half-Heusler HfIrBi by r²SCAN+rVV10 => V/N 21.8 Å³/atom